DFT results

formula  symmetry  functional  result
S7 Sc2 Zr3  P-1  r2SCAN  total solar absorptance of a smooth, flat surface 55 %; visible light transmittance of a film 200 nm thick 2 %
ZrPI  Pmmn  rev-vdW-DF2  formation enthalpy -1.0 eV/atom